Computed values

Q: What does r2SCAN meta-GGA give for C1 Pt1 Ta2 [#194]?
A: The formation energy is -0.67 eV/atom.

Task: estimate the r²SCANh result for B1 Se3 Tl3 [#11].
Answer: formation energy -0.42 eV/atom

Q: What does r2SCAN meta-GGA give for full-Heusler Fe₂TiSi?
A: The formation energy is -0.53 eV/atom.

Q: What does r²SCAN+rVV10 give for Ag1 Ca1 Zn1 [#12]?
A: The formation energy is -0.28 eV/atom.